With r²SCAN + one-dimensional multiphonon theory with HSE06 coupling, we obtain for the point defect As_N in β-silicon nitride (#176) (on the N site with 3 Si neighbours at a mean 1.74 Å, net spin 0 μB at charge 0 and 1 μB at charge -1) (remark: one charge is never the lowest (negative U); from an extrapolated curve; such values missed their lab check badly, and real capture can be far faster) a direct multiphonon electron capture cross-section at 300 K, charge state 0 of 2.8e-17 cm².

Calculations on the point defect Cl_i in Si (silicon) (net spin 0 μB at charge +1 and 1 μB at charge 0) with HSE06 + one-dimensional multiphonon theory (remark: depends on the cell's size; from an extrapolated curve; near or past the s-wave limit, so it only shows fast capture; depends on where the coupling is taken; such values missed their lab check badly, and real capture can be far faster) yield a direct multiphonon electron capture cross-section at 300 K, charge state +1 of 3e-13 cm², a direct multiphonon electron capture cross-section at 150 K, charge state +1 of 4.9e-13 cm², a direct multiphonon electron capture cross-section at 450 K, charge state +1 of 2.3e-13 cm², an electron trapping coefficient at 300 K via direct multiphonon emission, trap charge state +1 prior to capture of 6.2e-06 cm³/s and a thermal activation energy of σn near 300 K, electron capture at q = +1 of -0.02 eV.

Calculations on the point defect Te_O in monoclinic hafnia (#14) (on the O site with 4 Hf neighbours at a mean 2.20 Å, net spin 1 μB at charge +3 and 0 μB at charge +2, in a metastable form at charge +2) with HISS + one-dimensional multiphonon theory with HSE06 coupling (remark: it has rearranged away from the named sites; one charge is never the lowest (negative U); other routes probably dominate; such values missed their lab check badly, and real capture can be far faster) yield a direct multiphonon electron capture cross-section at 300 K, charge state +3 of 4.9e-23 cm².

Calculations on the point defect Mn_Si in 4H-silicon carbide (on the hexagonal site of Si, net spin 2 μB at charge +1 and 3 μB at charge 0) with HISS + one-dimensional multiphonon theory with HSE06 coupling (remark: other routes probably dominate; such values missed their lab check badly, and real capture can be far faster) yield a σp(T = 300 K) for direct multiphonon capture of a hole at a defect of charge 0 of 8.1e-21 cm².

Calculations on the point defect V_Ga in InGaZnO4 (IGZO) (#10) (with its cations ordered, net spin 1 μB at charge 0 and 0 μB at charge -1) with HISS + one-dimensional multiphonon theory with HSE06 coupling (remark: one charge is never the lowest (negative U); the same atoms are lower as another defect; from an extrapolated curve; near or past the s-wave limit, so it only shows fast capture; depends on where the coupling is taken; such values missed their lab check badly, and real capture can be far faster) yield a σp(T = 300 K) for direct multiphonon capture of a hole at a defect of charge -1 of 1.6e-15 cm².

With HSE06 + one-dimensional multiphonon theory, we obtain for the point defect Si_N in GaN (gallium(III) nitride) (net spin 1 μB at charge +2 and 2 μB at charge +1, in a metastable form at charge +1) (remark: it has rearranged away from the named sites; one charge is never the lowest (negative U); the same atoms are lower as another defect; from an extrapolated curve; such values missed their lab check badly, and real capture can be far faster) a direct multiphonon electron capture cross-section at 300 K, charge state +2 of 7e-14 cm², a direct multiphonon electron capture cross-section at 150 K, charge state +2 of 1.5e-13 cm², a direct multiphonon electron capture cross-section at 450 K, charge state +2 of 4.2e-14 cm², an electron trapping coefficient at 300 K via direct multiphonon emission, trap charge state +2 prior to capture of 1.8e-06 cm³/s and a thermal activation energy of σn near 300 K, electron capture at q = +2 of -0.03 eV.

Calculations on the point defect Ga_Al in alpha-aluminum oxide (net spin 0 μB at charge 0 and 1 μB at charge -1) with HSE06 + one-dimensional multiphonon theory (remark: one charge is never the lowest (negative U); from an extrapolated curve; such values missed their lab check badly, and real capture can be far faster) yield a direct multiphonon electron capture cross-section at 300 K, charge state 0 of 1.1e-17 cm², a direct multiphonon electron capture cross-section at 150 K, charge state 0 of 2.3e-19 cm², a direct multiphonon electron capture cross-section at 450 K, charge state 0 of 1.1e-16 cm², an electron trapping coefficient at 300 K via direct multiphonon emission, trap charge state 0 prior to capture of 2e-10 cm³/s and a thermal activation energy of σn near 300 K, electron capture at q = 0 of 0.16 eV.

Calculations on the point defect F_O in α-quartz silicon dioxide (#154) (net spin 1 μB at charge 0 and 0 μB at charge -1, in a metastable form at charge -1) with r²SCAN + one-dimensional multiphonon theory with HSE06 coupling (remark: one charge is never the lowest (negative U); near or past the s-wave limit, so it only shows fast capture; such values missed their lab check badly, and real capture can be far faster) yield a direct multiphonon electron capture cross-section at 300 K, charge state 0 of 9.3e-14 cm².